Calculated properties

crystal  space group  method  result
Ni12GaSb3  P4/mmm  DFT-r2SCAN  per-atom electron population of the occupied Sb(5s) states 1.6; centre of gravity of the occupied Sb 5s states with respect to the Fermi energy -11.13 eV; per-atom electron population of the occupied Sb(5p) states 3.5; centre of gravity of the occupied Sb 5p states with respect to the Fermi energy -5.58 eV
Ba3Zn4Ga4  #71  DFT-r2SCAN  per-atom electron population of the occupied Ga(4p) states 3.2; centre of gravity of the occupied Ga 4p states with respect to the Fermi energy -1.76 eV
W2Ir5Pt  Amm2  DFT-r2SCAN  per-atom electron population of the occupied W(5d) states 4.8; centre of gravity of the occupied W 5d states with respect to the Fermi energy -4.09 eV; per-atom electron population of the occupied Ir(5d) states 7.9; centre of gravity of the occupied Ir 5d states with respect to the Fermi energy -4.14 eV; per-atom electron population of the occupied Pt(5d) states 8.8; centre of gravity of the occupied Pt 5d states with respect to the Fermi energy -4.93 eV
Pd3CrO6  Cmmm  DFT-r2SCAN  per-atom electron population of the occupied Pd(4d) states 8.2; centre of gravity of the occupied Pd 4d states with respect to the Fermi energy -3.80 eV; per-atom electron population of the occupied Cr(3d) states 4.1; centre of gravity of the occupied Cr 3d states with respect to the Fermi energy -2.64 eV; per-atom electron population of the occupied O(2p) states 4.9; centre of gravity of the occupied O 2p states with respect to the Fermi energy -4.88 eV